When the product complex of the gas-phase protolysis Rh(EtCp)(chd) + HBr → Rh(chd)Br + EtCpH (singlet; EtCpH: 1-ethylcyclopentadiene, chd: 1,3-cyclohexadiene) is calculated with PBE0-D3(BJ)//ωB97X-D3(BJ) (remark: not checked against measurements), the enthalpy at 298 K relative to the separated reactants is -41.8 kJ/mol.
We ran ωB97M-V//ωB97X-D3(BJ) on the gas-phase dissociation Zr(NCO)(NMe2)3 → Zr(NCO)(NMe2)2 + NMe2 (remark: not checked against measurements) and found that its bond dissociation energy at 0 K is 3.86 eV.
When Ni(CH₂CHCH₂)₂(ads) → Ni(CH₂CHCH₂)(CH₂CHCH)(ads) + H(ads) on Si-terminated NiSi₂(111), CH₂CHCH₂-precovered at 5.2 nm⁻² (1.15 nm² cell) is calculated with RPBE//rev-vdW-DF2 (remark: the layer has a lower arrangement that the search missed; the layer rearranges into a higher form than its reference, and a lower one may exist; the search may have missed a lower arrangement of the layer; any barrier to entering the layer is left out), the energy of the transition state relative to the gas-phase reactant is 3.40 eV.
We ran DD-r2SCAN on a defect pair of a substitutional yttrium impurity at the hafnium site and a substitutional tantalum impurity at the hafnium site in ordered Hf₀.₅Zr₀.₅O₂ (space group No. 7) (an ordered alloy, in its lowest form at each charge) (remark: its two charges lie on unlike sites or axes; not checked against measurements) and found that its transition level above valence band (0/-1) is 5.21 eV, its pressure coefficient of the transition level's height above the valence band (0/-1) is 13 meV/GPa and its pressure coefficient of the transition level's depth below the conduction band (0/-1) is 0 meV/GPa.
We ran HSE06 on a normal As-As bond close to the interface between Al₂O₃ and the As-terminated GaAs(001) surface (1.5 Å into the GaAs from interface 2, the lower As-terminated (001) face of GaAs against Al2O3, total charge +1, reaction: among the atoms of As-H-As, a step that breaks As-H, As-As and O-Al and forms As-As, As-Al and O-H) (remark: one path at one site in one model; an end point may not be fully relaxed; the products have a lower arrangement; not checked against measurements) and found that its reaction energy (final less initial state) is 1.91 eV.
When AlP (F-43m) with C on 1.56% of the Al sites (3.8×10²⁰ cm⁻³) (periodic array of neutral dopants, at the undoped r2SCAN lattice, no spin-orbit coupling) is calculated with r2SCAN (remark: not checked against measurements), the band velocity relative to the undoped band's (corrected for the array's band folding, conduction band, at the level that one electron per dopant would reach) is 0.92, the spectral weight kept by the unfolded band (conduction band, at the level that one electron per dopant would reach) is 84 %, the share of the band on C (conduction band, at the level that one electron per dopant would reach) is 4.9 % and the share of the band on the replaced atom before doping (conduction band, at the level that one electron per dopant would reach) is 0.8 %.
We ran r2SCAN+rVV10 on a C atom (in C6H16N2Zr; bonded to 2 H, N and C; one of 2 alike) of the adsorbed product of the step O-H* + O-Zr(NEtMe)3* → (O)2Zr(NEtMe)2* + HNEtMe (earlier: Zr(NEtMe)4 binds at O-H and loses NEtMe as HNEtMe) on amorphous SiO₂ surface with OH at an areal density of 4.1 nm⁻² (coverage 0.69 per nm²) (remark: one small patch, and a learned potential made the glass; the surface is metastable, as it has a lower form; the product may have lower forms) and found that its bond length C-H is 1.10 Å, its bond length C-N is 1.46 Å, its bond length C-C is 1.52 Å and its height above the adsorbate-free surface's top heavy atom is -0.3 Å.
When an ordered monolayer of the carboxylic acid C13H26O2 (R-COOH → RCOO* + ½ H2, R = dodecyl) on bare Cu(110) (5.58 molecules per nm², 1 per cell) is calculated with r2SCAN+rVV10 on rev-vdW-DF2 geometries (remark: not checked against measurements; a thicker slab binds a little more weakly), the reaction energy per molecule (from the uncoated surface and the gas, negative if favourable) is -2.34 eV.
We ran r2SCAN+rVV10//rev-vdW-DF2 on SiH₃I(ads) on Mo₅Si₃(110) with Si termination (remark: the same calculation in rev-vdW-DF2 missed its lab check; some starts fell apart, so it may be short-lived) and found that its adsorption energy (negative if bound) is -1.54 eV and its formation energy (against SiH4(g), HI(g) and H2(g)) is -2.23 eV.
We ran r2SCAN on PBEsol geometries on randomly placed Si atoms on Al sites in RhAl (space group Pm-3m) (2.8 per 100 lattice sites, or 6% of the Al sites) and found that its density of states at the Fermi level is 0.29 states/(eV atom).
When a threefold-coordinated Ge with two Si and one Ge neighbours and an unpaired dangling bond, near SiO₂ on relaxed Si₀.₅Ge₀.₅(001) (1.4 Å into the Si0.5Ge0.5 from interface 1, total charge 0, reaction: Ge• + HF → Ge-F + H) is calculated with r2SCAN (remark: one path at one site in one model; the released atom ends up bonded, not free; not checked against measurements), the forward barrier is 1.71 eV, the reverse barrier is 1.20 eV and the reaction energy (final less initial state) is 0.51 eV.
When SrF₂ (space group No. 225) (fluorite-type structure, in tension along [110], other stresses relaxed) is calculated with r2SCAN (remark: past the first instability in r2SCAN), the stiffness of the softest long-wavelength acoustic wave (at 15% tensile strain) is 7.2 GPa, the stiffness of the softest long-wavelength acoustic wave (at 17.5% tensile strain) is 0.2 GPa and the stiffness of the softest long-wavelength acoustic wave (at 20% tensile strain) is -6.7 GPa.
We ran G0W0@ωB97X-D3(BJ)//ωB97X-D3(BJ) on gaseous CrBr2 (name: chromium dibromide) (remark: not checked against measurements) and found that its binding energy of occupied level 13 (counted from the highest, with levels of like energy grouped) is 13.3 eV and its binding energy of occupied level 14 (counted from the highest, with levels of like energy grouped) is 23.6 eV.
We ran r2SCAN on an O atom (bonded to 1 In and 2 Ga; 2.94 Å from the defect) at an O vacancy holding one H (charge -1; as H on metal; the missing O was bonded to 2 Ga and 1 Zn; nearest metals Ga at 1.4 Å, Ga at 2.1 Å, Zn at 2.6 Å, Ga at 2.9 Å and Ga at 3.1 Å) in amorphous indium gallium zinc oxide with an atomic ratio of In:Ga:Zn = 1:2:1 (remark: not checked against measurements; a learned potential made the glass; it may ionize in a larger cell; metals trap two of the electrons, and in HSE06 such forms are almost never as stable as charge +1; without the cell's charged background, about 0.2 eV higher per unit of positive charge; with the core hole its sign may differ) and found that its initial-state O 1s binding-energy shift (relative to its element's mean in the defect-free film) is -0.29 eV and its initial-state O 1s binding-energy shift (relative to the same atom without the defect) is -0.28 eV.
When [TeO₂F₂]²⁻(aq) (seesaw, singlet) is calculated with B3LYP-D4/C-PCM with no outer waters, the highest harmonic wavenumber is 727 cm-1.
When the exchange reaction NiCl₂(g) + SiH₂I₂(g) → NiClI(g) + SiH₂ClI(g) is calculated with r2SCAN-D4//ωB97X-D3(BJ) (remark: not checked against measurements), the activation enthalpy at 298 K (from separated reactants, triplet path) is 0.5 kJ/mol.
We ran PBEsol on HSE06 geometries on N on O's site next to interstitial H in α-quartz GeO2 (space group P3121) (charge +1, spin 1/2, about C1 symmetry, nucleus: O with 2 Ge at 1.74 to 1.75 Å, 3.28 Å from the atom with the most spin) and found that its isotropic ¹⁷O hyperfine coupling a is -1.56 MHz, its axial ¹⁷O hyperfine coupling b (A∥ = a + 2b) is -1.83 MHz, its quadrupole coupling eQVzz/h of ¹⁷O is -7.15 MHz and its net spin on the atom (in its Voronoi cell) is 0.010 electrons.
We ran r2SCAN on HSE06 geometries on Cd on Zr's site in monoclinic ZrO2 (space group P21/c) (charge -1, spin 1/2, about C1 symmetry, nucleus: Zr with 7 O at 1.99 to 2.32 Å, 4.71 Å from the atom with the most spin) (remark: this charge is never the stable one; the isotropic part is numerically unsure by about 3 MHz; the isotropic part lacks core polarization; in a test radical the isotropic part was over 25% off the all-electron value) and found that its isotropic ⁹¹Zr hyperfine coupling a is -9.34 MHz.
When a substitutional beryllium impurity at the tantalum site in TaC (space group No. 225) is calculated with PBEsol on r2SCAN geometries (remark: not checked against measurements), the solution energy (against bulk Be and bulk Ta) is 3.05 eV.
We ran PBE0-D3(BJ)//ωB97X-D3(BJ) on the gas-phase reaction AlH(CH₃)₂ + CH₃SH → Al(CH₃S)(CH₃)₂ + H₂ and found that its reaction enthalpy at 298 K is -101.3 kJ/mol.
When Sc on Al's site next to a vacancy of Al in wurtzite AlN (space group P63mc) (charge -1, spin 1, about Cs symmetry, nucleus: N with 3 Al at 1.87 to 1.89 Å, with the most spin, mean of 2 alike) is calculated with PBEsol on HSE06 geometries, the isotropic ¹⁴N hyperfine coupling a is 10.5 MHz, the axial ¹⁴N hyperfine coupling b (A∥ = a + 2b) is 14.8 MHz, the quadrupole coupling eQVzz/h of ¹⁴N is 4.19 MHz and the net spin on the atom (in its Voronoi cell) is 0.661 electrons.
We ran r2SCAN on F on N's site near the interface of Al2O3 on GaN(0001) (6.2 Å into the GaN from interface 1, the Ga face, (0001), of GaN against Al2O3) (remark: one site in one model; shallow levels aren't counted) and found that its stable charge with the Fermi level at the VBM of GaN is 2 e and its stable charge with the Fermi level at the CBM of GaN is 0.00 e.
We ran LAK on r2SCAN geometries on an O atom (bonded to 3 Ga; 3.72 Å from the defect) at an O vacancy holding one H (charge +1; as H on metal; the missing O was bonded to 3 Ga; nearest metals Ga at 1.9 Å, Ga at 2.1 Å, Ga at 2.4 Å, Ga at 3.4 Å and Ga at 3.6 Å) in amorphous indium-gallium oxide (1:5 In:Ga) (remark: such values missed their lab check; a learned potential made the glass; includes a lasting rearrangement of the glass) and found that its quadrupole coupling C_Q of ¹⁷O is 6.72 MHz.
We ran r2SCAN on a substitutional tellurium impurity at the oxygen site in corundum (Al₂O₃) (net spin 0 μB at charge 0 and 1 μB at charge -1) (remark: one charge is never the lowest (negative U); one vibration describes it poorly; one charge would lose its carrier to a band; from an extrapolated curve; such values missed their lab check) and found that its Huang Rhys factor (charge -1, from the geometry of charge 0) is 92.
When monoclinic Hf₀.₇₅Zr₀.₂₅O₂, space group P21/c, doped with gadolinium (12.5% of cation sites) and containing 3.12% compensating oxygen vacancies (stress-free, one quasi-random Hf21Zr7Gd4O62 cell) is calculated with PBEsol (remark: not checked against measurements), the mean optical permittivity is 4.92.
We ran B3LYP-D4/C-PCM on the aqueous Si(GeH₃)₃-OH + H₃PO₄ reaction (Si–O cleavage, SiGe cluster model) (3 further explicit waters, etchant at 1 mol/L, direct path with no adduct) (remark: this method missed its lab check) and found that its Gibbs energy rise at 25 °C (between the two points that set ωB97M-V's barrier) is 72.7 kJ/mol.
When Hf(NH₂)F₃(a) → Hf(NH)F₃(a) + H(a) on HfN(100)-Hf/N is calculated with harmonic transition-state theory on optB88-vdW//rev-vdW-DF2 (remark: the same calculation in rev-vdW-DF2 missed its lab check on barriers; the barrier may be too low, as DFT didn't follow the whole path), the log10 of the forward rate constant in s⁻¹ (200 °C) is 4.2, the log10 of the forward rate constant in s⁻¹ (300 °C) is 5.8, the log10 of the forward rate constant in s⁻¹ (400 °C) is 7.0 and the log10 of the backward rate constant in s⁻¹ (300 °C, per site at unit coverages) is 0.2.
We ran harmonic transition-state theory on r2SCAN+rVV10//rev-vdW-DF2 on Zn(C₂H₅)(a) + WOF₄(a) → Zn(C₂H₅)F(a) + WOF₃(a) on a W(110) surface (remark: the same calculation in rev-vdW-DF2 missed its lab check on barriers; an adsorbate has partly split; a lower path, on which other bonds change too, may exist; only an estimate, as no saddle converged) and found that its log10 of the backward rate constant in s⁻¹ (300 °C, per site at unit coverages) is -2.4.
We ran DD-PBE0 on oxygen interstitial in a-InGaZnO₄ (at a site where it rests at charge 0 as a peroxide ion, with O bonded to Ga at 2.00 Å, Zn at 2.28 Å, and O bonded to Ga at 1.93 Å, Zn at 2.14 Å, In at 2.43 Å) (remark: a learned potential made the glass; not checked against measurements, and a related check on crystals missed; a single hole may be bound too weakly; one site in one model) and found that its effective correlation energy U is -0.44 eV.
We ran HSE06 ΔSCF on r2SCAN+rVV10 geometries on an O atom (bonded to O, and to Ga of the surface) of intact adsorbed O3 on pristine In₀.₅Ga₀.₅As (110) facet (coverage 0.69 per nm²) (remark: not checked against measurements; the alloy is an ordered stand-in; at best metastable, as a reacted form is lower; less sure, as electrons probably drifted into a level that the hole pulls down) and found that its core-level O 1s binding-energy shift (relative to O bonded to O in gaseous O3) is -6.05 eV.
When Zr(NMe2)4 adsorbed on Si(100)-(2×1), with one NH2 and one H on each dimer, and every NH2 on the same side of the row (coverage 0.85 per nm², intact) is calculated with rev-vdW-DF2//r2SCAN+rVV10 (remark: not checked against measurements), the adsorption energy (negative if bound) is -0.86 eV.
We ran r2SCAN on F-43m AlP with [Be_Al] = 1.5×10²¹ cm⁻³ (6.25% of Al sites) (periodic array of neutral dopants, at the undoped r2SCAN lattice, no spin-orbit coupling) (remark: not checked against measurements) and found that its Fermi level below the valence band edge (undoped host with as many holes in rigid bands) is 0.207 eV and its density of states at the Fermi level (undoped host with as many holes in rigid bands) is 1.1e+22 per eV per cm³.